Simulation summary

* InCuCo₂Hf₃Sb₂ [P3m1]: r2SCAN meta-GGA average volume per atom 18.7 Å³/atom
* ZnMo₂N [P6₃/mmc], (101̄2) slab: DFT (PBEsol) surface energy γ 2.19 J m-2
* Fe5CoGe6 [P2/m], (10-1) surface: r2SCAN meta-GGA surface energy γ 1.38 J m-2
* In₂Mn₅N₅ [I4/mmm]: r2SCAN meta-GGA formation energy -0.42 eV atom⁻¹
* pyrochlore-type Bi₂Sr₂O₇: BEEF-vdW mass per unit volume 6.61 g/cc, energy relative to the most stable decomposition products 21 meV per atom, DOS at the Fermi level 0.48 per eV per atom
* CuNi₃Dy₃ [Cmcm]: r2SCAN meta-GGA formation energy -0.40 eV atom⁻¹
* RhLi₄H₄ [I4/m], (120) slab: r2SCAN meta-GGA surface energy γ 0.73 J m-2
* Sc₂InAs₃O₁₂ [Imma]: r2SCAN meta-GGA bulk elastic modulus 159 GPa
* HfSi [Cmcm], (101) surface: DFT (PBEsol) work function φ 4.27 eV
* Ga₅Ir₂Sc₅ [Immm]: r2SCAN meta-GGA shear modulus 67 GPa, Young's modulus E 167 GPa
* NbO₅As [P4/n]: r2SCAN meta-GGA mass per unit volume 4.67 g/cc, energy relative to the most stable decomposition products -49 meV per atom, atomisation energy per atom 5.47 eV atom⁻¹
* Pt₄ThK [P6/mmm]: r2SCAN meta-GGA elongation of the Wulff shape 1, flatness of the crystal's equilibrium form 2.1, surface area fraction of the dominant form on the equilibrium crystal shape 32 %, weighted surface energy of the Wulff shape 0.76 J m-2, formation energy at a particle size of 5 nm -0.561 eV atom⁻¹, Wulff shape sphericity Ψ 0.87